With AMSET (on r²SCAN's bands), we obtain for wurtzite ZnSe (P63mc) (light: 520, lifetime: 1, gap: HSE06, bands: semilocal) a μn in the cell of 458.1 cm² V⁻¹ s⁻¹ and a hole mobility in the cell of 29.1 cm² V⁻¹ s⁻¹.
Calculations on orthorhombic Ba₂Sr₂BiSbTe (P2₁2₁2₁) (light: sun, lifetime: 1, gap: HSE06, bands: semilocal) with AMSET (on r²SCAN's bands) yield a μn in the cell of 6.2 cm² V⁻¹ s⁻¹ and a hole mobility in the cell of 38.1 cm² V⁻¹ s⁻¹.
Calculations on monoclinic In₁₃P₁₁S₃ (Cc) with AMSET (on r²SCAN's bands) yield a μn in the cell of 946.7 cm² V⁻¹ s⁻¹ and a hole mobility in the cell of 16.0 cm² V⁻¹ s⁻¹.
With AMSET (on r²SCAN's bands), we obtain for Al2Te5 (C2/m) a μn in the cell of 47.0 cm² V⁻¹ s⁻¹ and a hole mobility in the cell of 34.4 cm² V⁻¹ s⁻¹.
Calculations on tetragonal KMgSb (P4/nmm) (light: 520, lifetime: 1, gap: HSE06, bands: semilocal) with AMSET (on r²SCAN's bands) yield a μn in the cell of 65.7 cm² V⁻¹ s⁻¹ and a hole mobility in the cell of 23.9 cm² V⁻¹ s⁻¹.
With AMSET (on r²SCAN's bands), we obtain for triclinic HgZn₂In₄Se₉ (P1) a μn in the cell of 302.1 cm² V⁻¹ s⁻¹ and a hole mobility in the cell of 23.9 cm² V⁻¹ s⁻¹.
Calculations on tetragonal HgZn₃Se₄ (I4̄2m) (light: lamp, lifetime: 1, gap: HSE06, bands: semilocal) with AMSET (on r²SCAN's bands) yield a μn in the cell of 462.3 cm² V⁻¹ s⁻¹ and a hole mobility in the cell of 29.3 cm² V⁻¹ s⁻¹.
Calculations on rhombohedral ZnGa₂Al₂As₄S (R3m) (light: 638, lifetime: 1, gap: HSE06, bands: semilocal) with AMSET (on r²SCAN's bands) yield a μn in the cell of 1322.2 cm² V⁻¹ s⁻¹ and a hole mobility in the cell of 201.8 cm² V⁻¹ s⁻¹.
With AMSET (on r²SCAN's bands), we obtain for monoclinic TeS₅ (C2) (light: 450, lifetime: 1, gap: HSE06, bands: semilocal) a μn in the cell of 15.0 cm² V⁻¹ s⁻¹ and a hole mobility in the cell of 29.4 cm² V⁻¹ s⁻¹.
With AMSET (on r²SCAN's bands), we obtain for tetragonal CdZnSi₂As₄ (I4̄) (light: 638, lifetime: 1, gap: HSE06, bands: semilocal) a μn in the cell of 2771.1 cm² V⁻¹ s⁻¹ and a hole mobility in the cell of 272.9 cm² V⁻¹ s⁻¹.
With AMSET (on r²SCAN's bands), we obtain for cubic Zn₈Se₇S (F4̄3m) (light: 520, lifetime: 1, gap: HSE06, bands: semilocal) a μn in the cell of 442.6 cm² V⁻¹ s⁻¹ and a hole mobility in the cell of 40.7 cm² V⁻¹ s⁻¹.
Calculations on CuCd2AlSe4 (I-42m) (light: lamp, lifetime: 1, gap: HSE06, bands: semilocal) with AMSET (on r²SCAN's bands) yield a μn in the cell of 446.5 cm² V⁻¹ s⁻¹ and a hole mobility in the cell of 8.2 cm² V⁻¹ s⁻¹.